First-principles data

Q: What does PBE give for Zn$_3$STe$_2$ (I$\bar{4}$m2)?
A: The V/N is 26 Å³/atom.

Q: What does PBEsol give for Cd$_3$HgS$_3$Se (Pm)?
A: The minimum distance from Hg to its nearest neighbors is 2.536 Å and the distance from Hg to its farthest first-shell neighbor is 2.631 Å.

Q: What does Stillinger-Weber (force field) give for Cd$_2$ZnSeTe$_2$ (Imm2) ((100) in-plane biaxial strain of +1%)?
A: The V/N is 30 Å³/atom.

Task: estimate the Stillinger-Weber (force field) result for wurtzite GaN (P63mc) (+1% biaxial strain in the (0001) plane).
Answer: E$_{strained}$ − E$_{unstrained}$ 2.927 meV per atom and avg. in-plane stress (+ = tension) 4.043 GPa

Q: What does HSE06@PBE give for Ga$_3$AsP$_2$O$_{12}$ (C2) (ε$_{biax}$ = +1.6% in the (001) plane, all other strains zero)?
A: The calculated E$_g$ (direct) is 5.866 eV.

Task: estimate the PW91 result for Pd$_3$NiGeSi$_3$ (Pm).
Answer: DOS near E$_F$ (about ±0.2 eV) 0.300 states/eV per atom

Task: estimate the PBEsol result for Rb$_2$KFeF$_6$ (Fm$\bar{3}$m) (remark: doubtful).
Answer: harmonic mean of the directional hole effective masses 3.192 mₑ

Q: What does MACE-MPA-0 (machine-learned potential) give for Hf2TiO6 (P-3m1)?
A: The V/N is 10 Å³/atom.